{"formula": "La4NiZn3", "sg": "P4/mmm", "xc": "r2SCAN", "colour parameter L*": 82, "colour parameter a*": -5, "CIE b*": 2, "CIE 1976 a,b chroma": 5}
{"formula": "C15 CePt₂", "xc": "r2SCAN", "colour parameter L*": 79, "colour parameter a*": 5, "CIE b*": -2, "CIE 1976 a,b chroma": 6}
{"formula": "AlPdTi₂", "sg": "No. 65", "xc": "r2SCAN", "colour parameter L*": 78, "colour parameter a*": 0.00, "CIE b*": 3, "CIE 1976 a,b chroma": 3}
{"formula": "Mo₃NbV₄", "sg": "No. 47", "xc": "r2SCAN", "colour parameter L*": 82, "colour parameter a*": -2, "CIE b*": 3, "CIE 1976 a,b chroma": 4}
{"formula": "Zr2SbAs", "sg": "P63/mmc", "xc": "r2SCAN", "colour parameter L*": 74, "colour parameter a*": 0.00, "CIE b*": 0.00, "CIE 1976 a,b chroma": 0.00}
{"formula": "AuSbSe", "sg": "No. 6", "xc": "r2SCAN", "colour parameter L*": 82, "colour parameter a*": 1, "CIE b*": 1, "CIE 1976 a,b chroma": 2}
{"formula": "IrPtScZn", "sg": "No. 47", "xc": "r2SCAN", "colour parameter L*": 80, "colour parameter a*": 3, "CIE b*": 0.00, "CIE 1976 a,b chroma": 3}
{"formula": "Cr₅CuS₈", "sg": "No. 216", "xc": "r2SCAN", "colour parameter L*": 63, "colour parameter a*": 1, "CIE b*": -2, "CIE 1976 a,b chroma": 3}
{"formula": "Ni9Sn2S2", "sg": "I-4m2", "xc": "r2SCAN", "colour parameter L*": 83, "colour parameter a*": 2, "CIE b*": 11, "CIE 1976 a,b chroma": 11}
{"formula": "MoV₂Zr", "sg": "No. 71", "xc": "r2SCAN", "colour parameter L*": 79, "colour parameter a*": 3, "CIE b*": 0.00, "CIE 1976 a,b chroma": 3}
{"formula": "TiNb4Ir5", "sg": "P4/mmm", "xc": "r2SCAN", "colour parameter L*": 80, "colour parameter a*": -2, "CIE b*": -4, "CIE 1976 a,b chroma": 4}
{"formula": "BiLa₄Se₃", "sg": "No. 47", "xc": "r2SCAN+rVV10", "colour parameter L*": 55, "colour parameter a*": -4, "CIE b*": -2, "CIE 1976 a,b chroma": 4}